First-principles data

Crystal & Space group & System & Functional & Remark & Result \\
\hline
Co2Ga2Se5 & P-3m1 & at 1.5 GPa & hybrid DFT (HSE06) & - & spin polarization ratio near the Fermi energy 100 %; highest spin moment of any atom 1.392 μB \\
CdTl2MgF6 & P4/mmm & - & GAM & doubtful & direction-averaged hole mass mh (harmonic mean) 1.313 m₀ \\
MoNb2TaS8 & P-6m2 & +4.5% uniaxial strain parallel to [1-100] & rev-vdW-DF2 & - & density of states N(E) averaged over approximately EF ± 0.4 eV 0.535 states/eV per atom; strain energy 18.69 meV/atom; applied uniaxial stress (σ > 0 for tension) 7.006 GPa \\
Ga3Al3Mn2 & C222 & biaxially strained by -1.2% in the (001) plane & DFT (r2SCAN) & - & density of states N(E) averaged over approximately EF ± 0.2 eV 0.279 states/eV per atom; spin polarization ratio near the Fermi energy 59.95 %; highest spin moment of any atom 2.258 μB \\
ThCr2Si2-type Co2NpSi2 & - & - & DFT (LDA) & - & net magnetic moment μ 0.00 μ_B/atom \\
Hf7TaN4 & P3m1 & with the lattice vectors of TaNb7N4 & HSE12s & - & density of states N(E) averaged over approximately EF ± 0.4 eV 0.451 states/eV per atom \\
Al4CuCo3 & P4/mmm & - & mBEEF & - & calculated Eg 0.00 eV \\
MgHg3Se4 & Pc & +2% uniaxial strain along [001] & PET-OMAD-S (machine-learned potential) & - & average volume per atom 28.2 Å^3/atom \\
SbBiTe3 & C2/m & - & r2SCAN+D3(BJ) & - & average volume per atom 34.2 Å^3/atom \\
Hg3MgSe2Te2 & Cmm2 & - & hybrid DFT (HSE06) & - & calculated Eg 0.64 eV \\
AmAs & R-3m & - & hybrid DFT (HSE06) & not the ground state & net magnetic moment μ 0.00 μ_B/atom \\
Ti4Ru2NiAl9 & P4mm & +3% uniaxial strain along [001] & DFT (r2SCAN) & - & average strain perpendicular to the loading direction -0.980 % \\